Calculated properties

formula	symmetry	case	method	remark	result	observed
N3Cl (chlorine azide)	No. 36	-	HSE06+D3	-	energy of formation 0.75 eV/atom	-
CrSeBr (chromium selenide bromide)	No. 164	(0001) face	r2SCAN+rVV10	-	surface energy 0.13 J/m2	-
Ta9B19N25	P3	-	r²SCAN	-	density 8.72 g/cm³; cohesive energy 6.90 eV/atom; states at Fermi level 0.159 per eV per atom	-
Ba3Al2N4	No. 62	-	r²SCAN	-	net moment 0.00 μB/atom	-
BaYGe2	No. 63	-	r²SCAN	-	volume 28.2 Å³/atom	-
Fe2RuPdP4	No. 194	-	r2SCAN+rVV10	-	largest atomic moment 1.41 μB; magnetisation 0.00 T; size of the spin polarisation at Fermi level 0.00 %; lead of parallel spins over the best other order -34 meV per magnetic atom	-
Ta2RuAu	P4/mmm	-	r²SCAN	-	volume 16.8 Å³/atom	-
HfTiS6	No. 2	-	r2SCAN+rVV10	-	energy of formation -1.28 eV/atom	-
MnInO2(BO3)	No. 14	-	r2SCAN+U	the magnetic order is undecided	largest atomic moment 2.67 μB; magnetisation 0.44 T; lead of parallel spins over the best other order 0.0 meV per magnetic atom	-
Ti5As2	Pmc21	-	r2SCAN+rVV10	-	net moment 0.00 μB/atom	-
TlTiTe2	P-3m1	-	r²SCAN	-	calculated band gap 0.00 eV	-
zincblende magnesium selenide	-	type: rock salt	derived from the RPA on a second structure type (on r2SCAN's orbitals)	-	absolute RPA energy difference from the rock-salt form 11 meV per atom	-
Co8Sn	No. 148	u: 6.9, j: 0.44, double counting: fixed, bands: r2scan, kelvin: 600	r2SCAN+DMFT at 600 K with U = 6.9 eV, J = 0.44 eV and a fixed double counting	-	magnetic ions' share of the states at the poorer edge of the gap by DMFT, taken as 0 if there is no gap or a wide band sets it 0.00 %	-
Zn2Sc2O5	No. 4	-	r²SCAN	-	density 4.70 g/cm³; energy above competing phases 46 meV/atom; cohesive energy 5.62 eV/atom	-
NiGaS2	No. 164	-	rev-vdW-DF2	-	net moment 0.00 μB/atom	-
HoCCl6	P21/m	-	r2SCAN+rVV10	4f moments left out	net moment 0.00 μB/atom	-
Ba3Fe2Sc2Si2O5	No. 139	-	r²SCAN	-	net moment 0.00 μB/atom	-
WMoO6	No. 14	-	r2SCAN+U	-	density 5.87 g/cm³; energy above competing phases 3 meV/atom	-
Cr5B4	No. 83	-	r²SCAN	-	energy of formation -0.14 eV/atom	-
BaHfSeS2	No. 62	-	r2SCAN+rVV10	-	volume 25.3 Å³/atom	-
Mn3Ni2Be20Al5	No. 5	-	r²SCAN	-	energy of formation -0.25 eV/atom	-
Ca2RhSi	No. 14	-	r²SCAN	-	volume 23.8 Å³/atom	-
BaGa2TiO6	No. 166	-	r²SCAN	-	energy of formation -2.71 eV/atom	-
BaGe2As2	No. 105	-	r²SCAN	-	density 5.34 g/cm³; energy above competing phases -17 meV/atom; cohesive energy 3.73 eV/atom	density 5.37 g/cm³ (single crystal, measured density)